Computed values

With PBE, we obtain for orthorhombic PdTiSi2 (100) (Pmn2_1) (5.9 Å film) a density of electronic states g(E) within roughly 0.2 eV on either side of the Fermi level of 0.680 states/eV per atom.

Calculations on tetragonal Fe2As (001) (P4/nmm) (11.6 Å film) with PBEsol (remark: doubtful) yield a density of electronic states g(E) within roughly 0.2 eV on either side of the Fermi level of 0.861 states/eV per atom.

Calculations on a thin (111)-oriented layer of RuGe2 (about 14 Å thick, with Ag for the outermost Ge) with LDA (VWN) yield a density of electronic states g(E) within roughly 0.2 eV on either side of the Fermi level of 0.451 states/eV per atom.

With PBEsol, we obtain for trigonal V2CaAs2 (P-3m1) a density of electronic states g(E) within roughly 0.2 eV on either side of the Fermi level of 0.477 states/eV per atom.